{"formula": "CsSi(P2O7)F", "sg": "P2_1", "xc": "r²SCAN", "highest lattice vibrational frequency [cm^-1]": 1289, "highest longitudinal-optic mode frequency at the Brillouin zone centre [cm^-1]": 1289, "average phonon frequency ⟨ω⟩ [cm^-1]": 514, "Debye temperature θ_D from the average phonon frequency [K]": 985, "largest phonon DOS gap [cm^-1]": 91, "zero-point vibrational energy [meV atom⁻¹]": 95.5}
{"formula": "LiHC2O2", "sg": "P-1", "xc": "r²SCAN", "highest lattice vibrational frequency [cm^-1]": 3177, "average phonon frequency ⟨ω⟩ [cm^-1]": 805, "Debye temperature θ_D from the average phonon frequency [K]": 1544, "largest phonon DOS gap [cm^-1]": 1457, "zero-point vibrational energy [meV atom⁻¹]": 149.7, "c_v at 298 K [kJ/(kg K)]": 1.20}
{"formula": "Bi3Al5O12", "sg": "Ia-3d", "xc": "r²SCAN", "highest lattice vibrational frequency [cm^-1]": 820, "average phonon frequency ⟨ω⟩ [cm^-1]": 390, "Debye temperature θ_D from the average phonon frequency [K]": 748, "largest phonon DOS gap [cm^-1]": 60, "zero-point vibrational energy [meV atom⁻¹]": 72.6, "c_v at 298 K [kJ/(kg K)]": 0.383}
{"formula": "G-phase MnAl12", "xc": "r²SCAN", "highest lattice vibrational frequency [cm^-1]": 369, "average phonon frequency ⟨ω⟩ [cm^-1]": 241, "Debye temperature θ_D from the average phonon frequency [K]": 463, "largest phonon DOS gap [cm^-1]": 0, "zero-point vibrational energy [meV atom⁻¹]": 44.9, "c_v at 298 K [kJ/(kg K)]": 0.760}
{"formula": "NiTiTeO6", "sg": "P-31c", "xc": "r²SCAN+U", "highest lattice vibrational frequency [cm^-1]": 727, "highest longitudinal-optic mode frequency at the Brillouin zone centre [cm^-1]": 726, "average phonon frequency ⟨ω⟩ [cm^-1]": 400, "Debye temperature θ_D from the average phonon frequency [K]": 767, "largest phonon DOS gap [cm^-1]": 16, "zero-point vibrational energy [meV atom⁻¹]": 74.3}
{"formula": "Mn2IrS4", "sg": "P4_122", "xc": "r²SCAN", "remark": "may be too low, without LO-TO splitting", "highest lattice vibrational frequency [cm^-1]": 395}
{"formula": "AgCuPdF6", "sg": "P4_2nm", "xc": "r²SCAN", "remark": "may be too low, without LO-TO splitting", "highest lattice vibrational frequency [cm^-1]": 454}
{"formula": "Ru(TeO3)2", "sg": "P2_1/c", "xc": "r²SCAN", "highest lattice vibrational frequency [cm^-1]": 746, "average phonon frequency ⟨ω⟩ [cm^-1]": 360, "Debye temperature θ_D from the average phonon frequency [K]": 691, "largest phonon DOS gap [cm^-1]": 88, "zero-point vibrational energy [meV atom⁻¹]": 67.0, "c_v at 298 K [kJ/(kg K)]": 0.374}
{"formula": "CuNiF2", "sg": "R-3m", "xc": "r²SCAN+U+rVV10", "remark": "has imaginary modes; may be too low, without LO-TO splitting", "highest lattice vibrational frequency [cm^-1]": 491}
{"formula": "Ba3AlS4Cl", "sg": "Pnma", "xc": "r²SCAN+rVV10", "highest lattice vibrational frequency [cm^-1]": 524, "highest longitudinal-optic mode frequency at the Brillouin zone centre [cm^-1]": 524, "average phonon frequency ⟨ω⟩ [cm^-1]": 177, "Debye temperature θ_D from the average phonon frequency [K]": 339, "largest phonon DOS gap [cm^-1]": 131, "zero-point vibrational energy [meV atom⁻¹]": 32.9}
{"formula": "ordered Ba0.5Ca0.5CO3", "sg": "P2_1/m", "xc": "r²SCAN", "highest lattice vibrational frequency [cm^-1]": 1592, "highest longitudinal-optic mode frequency at the Brillouin zone centre [cm^-1]": 1592, "average phonon frequency ⟨ω⟩ [cm^-1]": 524, "Debye temperature θ_D from the average phonon frequency [K]": 1006, "largest phonon DOS gap [cm^-1]": 304, "zero-point vibrational energy [meV atom⁻¹]": 97.5}
{"formula": "CdSn2F6·6H2O", "sg": "P-1", "xc": "r²SCAN+rVV10", "highest lattice vibrational frequency [cm^-1]": 3538, "highest longitudinal-optic mode frequency at the Brillouin zone centre [cm^-1]": 3538, "average phonon frequency ⟨ω⟩ [cm^-1]": 908, "Debye temperature θ_D from the average phonon frequency [K]": 1742, "largest phonon DOS gap [cm^-1]": 1655, "zero-point vibrational energy [meV atom⁻¹]": 168.8}
{"formula": "YMgCrS4", "sg": "Imma", "xc": "r²SCAN", "highest lattice vibrational frequency [cm^-1]": 393, "highest longitudinal-optic mode frequency at the Brillouin zone centre [cm^-1]": 388, "average phonon frequency ⟨ω⟩ [cm^-1]": 226, "Debye temperature θ_D from the average phonon frequency [K]": 433, "largest phonon DOS gap [cm^-1]": 0, "zero-point vibrational energy [meV atom⁻¹]": 42.0}
{"formula": "CaAg6F12", "sg": "P1", "xc": "r²SCAN", "remark": "may be too low, without LO-TO splitting", "highest lattice vibrational frequency [cm^-1]": 493}
{"formula": "RuGa2", "sg": "Fddd", "xc": "r²SCAN", "remark": "may be too low, without LO-TO splitting", "highest lattice vibrational frequency [cm^-1]": 292}
{"formula": "NaMnP", "sg": "P4/nmm", "xc": "r²SCAN", "highest lattice vibrational frequency [cm^-1]": 338, "highest longitudinal-optic mode frequency at the Brillouin zone centre [cm^-1]": 338, "average phonon frequency ⟨ω⟩ [cm^-1]": 195, "Debye temperature θ_D from the average phonon frequency [K]": 373, "largest phonon DOS gap [cm^-1]": 33, "zero-point vibrational energy [meV atom⁻¹]": 36.2}